Relaxed structures from a DFT study of Fe on Si's site at the Si core of the 90° Shockley partial in SiC (F-43m)

They can include metastable forms and reference structures, such as a clean host or a free molecule. Learned potentials proposed many of the starting structures, and made any amorphous part.

The defect in the dipole's cell (C288FeSi287, charge +3, net moment 3 μB), relaxed in r2SCAN:
576
Lattice="15.0888 -15.1411 0.0158 16.9147 15.1411 -0.0209 0 0 12.3218" pbc="T T T"
C 15.711 -12.922 0.012
C 12.054 -10.418 0.012
C 17.394 -10.387 0.011
Si 13.832 -9.778 0.011
C 8.445 -7.887 0.018
C 13.823 -7.884 0.007
C 19.137 -7.862 0.007
Si 10.243 -7.253 0.009
Si 15.606 -7.251 0.006
Si 20.907 -7.247 0.007
C 20.929 -5.38 0.007
Si 22.703 -4.782 0.02
Si 6.652 -4.671 0.008
C 22.755 -2.9 0.02
C 27.852 -2.92 0.005
C 6.64 -2.705 0.003
Si 2.893 -2.199 0.009
C 2.634 -0.302 0.026
C 14.241 -0.319 -0.002
Si 0.8 0.33 0
Si 5.917 0.528 0.005
C 27.269 2.154 0.005
Si 29.041 2.827 -0.006
C 12.828 4.725 -0.004
C 18.145 4.735 -0.003
C 23.546 4.68 0.027
Si 25.35 5.322 0.004
Si 14.609 5.36 -0.004
Si 19.948 5.356 0.002
C 9.339 7.237 -0.003
C 14.627 7.241 0.002
C 19.975 7.264 0
Si 11.106 7.851 0.015
Si 16.398 7.881 -0.004
Si 21.77 7.895 0.006
C 11.085 9.711 0.044
C 16.37 9.772 -0.006
C 21.768 9.823 -0.004
Si 12.832 10.353 0.002
Si 18.136 10.406 -0.009
C 18.051 12.303 -0.016
Si 14.477 12.905 -0.019
Si 23.54 2.752 0.063
Si 24.526 -2.324 0.168
C 25.059 -0.501 0.605
C 26.594 -0.496 1.315
C 13.056 -12.937 1.547
C 16.491 -7.881 1.546
C 21.779 -7.886 1.546
Si 12.93 -7.26 1.549
Si 23.549 -7.29 1.549
Si 18.258 -7.241 1.547
C 12.967 -5.357 1.546
C 18.292 -5.365 1.541
Si 9.377 -4.69 1.537
Si 14.773 -4.733 1.542
Si 20.068 -4.748 1.544
C 20.149 -2.868 1.535
C 3.863 -2.796 1.55
C 9.425 -2.761 1.521
C 14.874 -2.841 1.539
Si 21.925 -2.271 1.549
Si 11.306 -2.183 1.528
Si 16.692 -2.207 1.532
C 22.167 -0.382 1.483
C 11.521 -0.293 1.505
C 16.913 -0.321 1.514
Si 13.387 0.331 1.518
Si 18.748 0.311 1.49
Si 30.175 0.311 1.512
Si 3.409 0.391 1.55
Fe 7.966 0.441 1.497
C 13.59 2.209 1.527
C 18.945 2.198 1.521
C 3.258 2.251 1.542
C 8.392 2.316 1.512
Si 15.395 2.844 1.527
Si 20.786 2.802 1.528
Si 10.174 2.896 1.52
Si 4.962 2.954 1.539
C 15.475 4.729 1.535
C 20.84 4.709 1.539
C 26.243 4.661 1.539
C 10.194 4.756 1.531
Si 6.698 5.407 1.526
Si 11.977 5.363 1.538
Si 17.265 5.365 1.535
C 17.29 7.259 1.537
C 22.669 7.252 1.548
Si 13.746 7.865 1.543
Si 19.074 7.89 1.538
C 13.717 9.743 1.545
C 19.056 9.794 1.533
Si 15.468 10.391 1.534
Si 20.838 10.428 1.534
C 15.383 12.279 1.522
Si 17.12 12.928 1.522
C 16.905 14.822 1.52
Si 14.809 -12.29 1.552
C 14.739 -10.405 1.551
C 20.028 -10.347 1.552
Si 11.129 -9.812 1.554
Si 16.499 -9.761 1.551
C 11.131 -7.893 1.551
Si 7.546 -7.245 1.558
C 23.545 -5.447 1.556
C 7.56 -5.301 1.551
Si 25.296 -4.838 1.622
Si 26.97 -2.332 1.552
Si 5.66 -2.176 1.552
C 5.425 -0.265 1.576
Si 26.266 2.721 1.551
Si 22.65 5.322 1.565
C 11.98 7.227 1.552
C 25.267 -2.997 1.712
C 24.381 2.105 1.654
Si 23.917 0.23 1.865
C 19.535 -0.335 3.047
C 29.289 -0.339 3.011
Si 21.334 0.268 3.012
Si 27.403 0.262 2.961
Si 10.759 0.383 3.045
C 15.72 -12.923 3.092
Si 17.451 -12.264 3.107
C 12.051 -10.427 3.09
C 17.394 -10.393 3.094
Si 13.83 -9.783 3.09
Si 19.139 -9.739 3.098
C 8.442 -7.891 3.097
C 13.824 -7.89 3.087
C 19.131 -7.879 3.089
Si 15.606 -7.254 3.086
Si 20.895 -7.265 3.085
Si 10.239 -7.25 3.091
C 15.646 -5.366 3.08
C 20.905 -5.414 3.084
C 10.263 -5.32 3.087
Si 22.672 -4.842 3.089
Si 6.653 -4.676 3.096
Si 12.085 -4.716 3.085
Si 17.432 -4.732 3.08
C 22.678 -3.019 3.085
C 27.856 -2.905 3.099
C 12.159 -2.809 3.084
C 17.532 -2.847 3.072
C 6.646 -2.702 3.095
Si 2.892 -2.205 3.087
Si 14.014 -2.201 3.076
Si 19.324 -2.222 3.071
Si 8.544 -2.146 3.075
C 2.668 -0.303 3.088
C 14.219 -0.313 3.062
C 8.895 -0.243 3.143
Si 0.822 0.332 3.073
Si 16.067 0.323 3.057
Si 5.915 0.522 3.14
C 10.975 2.246 3.069
C 16.255 2.208 3.063
C 21.65 2.155 3.091
C 27.245 2.16 3.063
C 5.83 2.335 3.097
Si 18.071 2.838 3.063
Si 29.031 2.816 3.061
Si 7.58 2.937 3.089
Si 12.772 2.859 3.07
C 12.832 4.732 3.08
C 18.147 4.732 3.072
C 23.542 4.677 3.126
C 7.578 4.784 3.07
Si 25.349 5.317 3.086
Si 9.343 5.398 3.074
Si 14.613 5.363 3.077
Si 19.949 5.352 3.078
C 9.337 7.245 3.079
C 14.628 7.243 3.081
C 19.975 7.261 3.077
Si 11.11 7.846 3.098
Si 16.398 7.882 3.077
Si 21.769 7.891 3.085
C 11.094 9.696 3.125
C 16.37 9.772 3.073
C 21.766 9.822 3.076
Si 12.832 10.357 3.091
Si 18.135 10.405 3.072
C 18.05 12.302 3.062
Si 14.473 12.914 3.054
Si 23.528 2.752 3.183
Si 24.359 -2.347 3.264
C 23.842 -0.514 3.728
C 22.3 -0.502 4.399
C 26.738 -0.383 4.546
C 13.042 -12.941 4.623
Si 14.804 -12.297 4.632
C 14.735 -10.41 4.631
C 20.031 -10.361 4.64
Si 11.148 -9.791 4.632
Si 16.496 -9.766 4.634
C 11.142 -7.883 4.627
C 16.488 -7.885 4.627
C 21.779 -7.877 4.625
Si 7.543 -7.252 4.639
Si 12.935 -7.255 4.625
Si 23.55 -7.277 4.637
Si 18.255 -7.245 4.627
C 12.973 -5.356 4.618
C 18.288 -5.372 4.622
C 23.548 -5.428 4.641
C 7.552 -5.313 4.637
Si 20.062 -4.761 4.621
Si 9.366 -4.692 4.635
Si 14.777 -4.731 4.617
C 20.135 -2.891 4.615
C 3.833 -2.823 4.626
C 14.879 -2.84 4.609
C 9.394 -2.738 4.649
Si 21.908 -2.327 4.607
Si 26.965 -2.273 4.629
Si 5.606 -2.184 4.629
Si 11.294 -2.166 4.637
Si 16.693 -2.204 4.609
C 5.302 -0.28 4.647
C 11.54 -0.269 4.623
C 16.906 -0.318 4.596
Si 13.418 0.344 4.612
Si 18.725 0.315 4.589
Si 30.158 0.309 4.57
Si 3.451 0.36 4.638
C 3.263 2.237 4.627
C 13.616 2.221 4.608
C 18.932 2.204 4.607
C 8.44 2.327 4.64
Si 15.413 2.849 4.606
Si 20.766 2.816 4.615
Si 26.337 2.801 4.636
Si 10.214 2.95 4.618
C 15.484 4.734 4.614
C 20.832 4.717 4.623
C 26.278 4.706 4.622
C 10.212 4.789 4.614
Si 22.642 5.331 4.647
Si 6.693 5.415 4.617
Si 11.99 5.385 4.625
Si 17.271 5.364 4.614
C 11.989 7.241 4.636
C 17.29 7.256 4.616
C 22.663 7.253 4.63
Si 13.753 7.872 4.624
Si 19.071 7.882 4.618
C 13.724 9.744 4.625
C 19.046 9.783 4.612
Si 15.471 10.397 4.613
Si 20.823 10.412 4.616
C 15.385 12.288 4.6
Si 17.124 12.929 4.601
C 16.912 14.824 4.584
Si 25.306 -4.824 4.681
C 25.283 -2.975 4.736
Si 8.512 0.519 4.728
C 24.555 2.138 4.739
Si 4.971 2.927 4.661
Si 24.988 0.257 4.951
Si 21.505 0.26 6.041
C 12.191 -2.826 6.144
Si 14.034 -2.201 6.147
Si 19.335 -2.218 6.146
C 7.77 -0.321 6.145
C 14.269 -0.314 6.132
C 19.618 -0.337 6.092
C 29.373 -0.341 6.125
Si 16.079 0.325 6.134
Si 27.57 0.261 6.079
C 16.263 2.211 6.147
C 21.681 2.157 6.132
Si 18.071 2.842 6.147
C 18.051 12.303 6.146
Si 14.481 12.907 6.142
C 15.716 -12.926 6.171
Si 17.452 -12.275 6.184
C 12.055 -10.421 6.172
C 17.395 -10.394 6.172
Si 13.832 -9.78 6.172
Si 19.14 -9.732 6.174
C 8.443 -7.889 6.179
C 13.824 -7.886 6.166
C 19.137 -7.865 6.166
Si 10.242 -7.257 6.167
Si 15.606 -7.251 6.166
Si 20.905 -7.243 6.166
C 15.646 -5.362 6.16
C 20.929 -5.376 6.165
C 10.276 -5.338 6.157
Si 22.703 -4.781 6.18
Si 6.603 -4.719 6.177
Si 12.094 -4.725 6.156
Si 17.432 -4.728 6.159
C 22.755 -2.899 6.18
C 27.855 -2.916 6.166
C 6.532 -2.818 6.176
C 17.535 -2.841 6.151
Si 2.893 -2.204 6.175
Si 8.325 -2.186 6.152
C 2.675 -0.306 6.181
Si 0.83 0.327 6.158
Si 6.046 0.38 6.225
Si 10.915 0.525 6.225
C 27.269 2.154 6.165
C 5.874 2.264 6.172
C 11.072 2.362 6.154
Si 23.539 2.751 6.223
Si 29.042 2.825 6.155
Si 12.832 2.91 6.156
Si 7.576 2.973 6.167
C 18.146 4.733 6.156
C 23.545 4.678 6.188
C 7.575 4.808 6.15
C 12.865 4.77 6.162
Si 25.348 5.32 6.166
Si 9.345 5.409 6.158
Si 14.632 5.384 6.159
Si 19.945 5.35 6.162
C 9.341 7.251 6.16
C 14.639 7.258 6.163
C 19.966 7.251 6.161
Si 11.109 7.861 6.179
Si 16.405 7.89 6.158
Si 21.755 7.876 6.168
C 11.087 9.719 6.206
C 16.373 9.778 6.155
C 21.736 9.784 6.159
Si 12.835 10.358 6.164
Si 18.136 10.407 6.154
Si 24.527 -2.323 6.328
C 25.059 -0.5 6.765
Si 8.782 0.526 7.418
C 26.595 -0.494 7.475
C 9.422 -2.755 7.629
C 22.165 -0.381 7.644
Si 18.751 0.313 7.65
C 13.056 -12.938 7.707
Si 14.81 -12.293 7.712
C 14.738 -10.406 7.71
C 20.028 -10.361 7.703
Si 11.129 -9.813 7.713
Si 16.498 -9.763 7.711
C 11.133 -7.896 7.708
C 16.49 -7.88 7.706
C 21.774 -7.869 7.704
Si 12.931 -7.261 7.706
Si 23.547 -7.28 7.713
Si 7.545 -7.246 7.722
Si 18.258 -7.239 7.705
C 12.971 -5.359 7.699
C 18.292 -5.363 7.701
C 23.545 -5.44 7.718
C 7.556 -5.305 7.712
Si 9.376 -4.689 7.679
Si 14.775 -4.731 7.699
Si 20.067 -4.746 7.704
C 20.148 -2.866 7.695
C 3.839 -2.816 7.721
C 14.879 -2.838 7.691
Si 21.924 -2.27 7.71
Si 26.971 -2.329 7.714
Si 5.615 -2.154 7.739
Si 11.34 -2.168 7.668
Si 16.696 -2.203 7.689
C 11.72 -0.297 7.69
C 16.92 -0.316 7.671
Si 13.49 0.333 7.686
Si 30.183 0.312 7.669
Si 3.488 0.353 7.74
C 3.26 2.233 7.703
C 13.638 2.22 7.692
C 18.948 2.2 7.683
C 8.451 2.332 7.662
Si 26.266 2.721 7.712
Si 20.787 2.802 7.69
Si 4.972 2.917 7.699
Si 15.422 2.852 7.693
Si 10.21 2.965 7.693
C 15.491 4.737 7.697
C 20.84 4.708 7.701
C 26.242 4.661 7.7
C 10.218 4.804 7.7
Si 22.65 5.321 7.727
Si 6.687 5.427 7.684
Si 11.994 5.391 7.703
Si 17.273 5.368 7.697
C 11.991 7.248 7.715
C 22.667 7.248 7.71
C 17.292 7.26 7.699
Si 13.754 7.878 7.705
Si 19.073 7.887 7.7
C 13.722 9.752 7.707
C 19.049 9.787 7.697
Si 15.471 10.396 7.696
Si 20.827 10.422 7.699
C 15.386 12.283 7.684
Si 17.124 12.928 7.685
C 16.917 14.822 7.675
Si 25.297 -4.833 7.784
C 5.335 -0.258 7.801
C 24.38 2.105 7.815
C 25.268 -2.993 7.874
Si 23.916 0.231 8.026
C 9.133 -0.28 9.048
Si 27.404 0.263 9.121
Si 13.83 -9.783 9.249
Si 19.136 -9.737 9.242
C 13.824 -7.888 9.247
C 19.129 -7.876 9.244
Si 15.605 -7.252 9.245
Si 20.893 -7.261 9.245
Si 10.241 -7.25 9.246
C 15.645 -5.364 9.241
C 20.905 -5.41 9.246
C 10.269 -5.321 9.231
Si 12.092 -4.72 9.236
Si 17.431 -4.73 9.241
C 22.677 -3.017 9.247
C 12.18 -2.818 9.226
C 17.53 -2.844 9.234
Si 14.032 -2.198 9.232
Si 19.323 -2.221 9.234
Si 8.619 -2.12 9.195
C 14.274 -0.312 9.243
C 19.533 -0.334 9.211
C 29.292 -0.338 9.169
Si 0.826 0.328 9.235
Si 10.893 0.347 9.216
Si 16.091 0.324 9.23
Si 21.333 0.269 9.175
C 11.009 2.237 9.216
C 16.268 2.211 9.233
C 27.245 2.16 9.224
C 5.83 2.348 9.245
Si 18.077 2.841 9.229
Si 29.031 2.816 9.221
Si 12.788 2.859 9.229
Si 7.569 2.978 9.194
C 12.842 4.735 9.238
C 18.152 4.735 9.236
C 7.574 4.818 9.212
Si 25.35 5.318 9.248
Si 9.342 5.414 9.234
Si 14.618 5.365 9.237
Si 19.953 5.356 9.241
C 14.631 7.245 9.242
C 9.339 7.258 9.243
C 19.979 7.265 9.239
Si 16.4 7.883 9.239
Si 21.774 7.899 9.246
C 16.37 9.772 9.237
C 21.774 9.831 9.238
Si 18.134 10.405 9.235
C 18.045 12.298 9.229
Si 14.474 12.915 9.215
C 15.714 -12.925 9.252
Si 17.449 -12.273 9.252
C 12.051 -10.426 9.251
C 17.391 -10.395 9.251
C 8.444 -7.89 9.259
Si 22.672 -4.84 9.251
Si 6.663 -4.65 9.256
C 27.857 -2.903 9.261
C 6.669 -2.661 9.256
Si 2.884 -2.202 9.255
C 2.644 -0.306 9.258
C 21.649 2.156 9.254
Si 23.528 2.753 9.345
C 23.542 4.679 9.289
Si 11.112 7.853 9.26
C 11.096 9.701 9.288
Si 12.833 10.36 9.253
Si 24.359 -2.346 9.426
Si 6.057 0.505 9.389
C 23.842 -0.514 9.89
Si 8.21 0.515 10.43
C 22.299 -0.501 10.561
C 26.739 -0.383 10.706
Si 30.153 0.309 10.731
C 8.414 2.341 10.711
Si 10.172 2.912 10.743
C 16.899 14.824 10.745
C 13.04 -12.94 10.784
Si 14.801 -12.296 10.789
C 14.734 -10.408 10.792
C 20.021 -10.338 10.79
Si 11.148 -9.788 10.793
Si 16.496 -9.764 10.789
C 11.142 -7.879 10.788
C 16.488 -7.883 10.787
C 21.779 -7.874 10.789
Si 12.935 -7.253 10.786
Si 23.549 -7.276 10.798
Si 7.548 -7.242 10.799
Si 18.255 -7.245 10.785
C 12.972 -5.354 10.78
C 18.287 -5.371 10.783
C 23.547 -5.427 10.805
C 7.567 -5.298 10.793
Si 20.061 -4.761 10.784
Si 25.305 -4.824 10.842
Si 9.386 -4.694 10.782
Si 14.776 -4.731 10.781
C 20.134 -2.891 10.778
C 3.849 -2.813 10.791
C 9.457 -2.769 10.765
C 14.877 -2.84 10.776
Si 21.907 -2.327 10.769
Si 26.965 -2.273 10.791
Si 11.334 -2.184 10.777
Si 16.693 -2.204 10.776
Si 5.627 -2.139 10.798
C 11.592 -0.299 10.793
C 16.91 -0.318 10.775
Si 13.427 0.329 10.784
Si 18.726 0.316 10.759
Si 3.42 0.357 10.805
C 3.249 2.241 10.784
C 13.607 2.209 10.774
C 18.934 2.205 10.774
Si 15.406 2.845 10.773
Si 20.767 2.818 10.779
Si 26.338 2.801 10.797
Si 4.947 2.957 10.758
C 15.481 4.73 10.777
C 20.834 4.721 10.786
C 26.279 4.706 10.783
C 10.208 4.766 10.765
Si 22.644 5.336 10.809
Si 6.692 5.417 10.759
Si 11.979 5.37 10.778
Si 17.269 5.364 10.777
C 11.986 7.231 10.795
C 17.291 7.257 10.778
C 22.668 7.261 10.791
Si 13.749 7.866 10.783
Si 19.075 7.888 10.779
C 13.722 9.739 10.786
C 19.054 9.788 10.775
Si 15.468 10.394 10.775
Si 20.834 10.427 10.775
C 15.381 12.285 10.763
Si 17.119 12.929 10.763
C 25.282 -2.974 10.898
C 5.215 -0.266 10.859
C 24.555 2.139 10.9
Si 24.988 0.257 11.112
C 8.741 -0.212 12.119
Si 21.506 0.26 12.204
Si 27.568 0.261 12.241
Si 17.445 -12.262 12.329
Si 19.139 -9.724 12.329
C 15.644 -5.363 12.323
C 10.275 -5.333 12.324
Si 12.094 -4.726 12.323
Si 17.432 -4.73 12.322
C 12.185 -2.829 12.32
C 17.534 -2.844 12.316
Si 14.026 -2.206 12.318
Si 19.334 -2.219 12.309
Si 8.521 -2.136 12.291
C 19.62 -0.338 12.257
C 29.369 -0.342 12.287
Si 16.063 0.321 12.31
Si 10.701 0.383 12.285
C 10.96 2.24 12.295
C 16.252 2.208 12.314
C 21.682 2.157 12.295
C 5.821 2.344 12.308
Si 18.066 2.842 12.311
Si 7.571 2.939 12.256
Si 12.76 2.851 12.307
C 7.575 4.787 12.304
Si 9.343 5.388 12.305
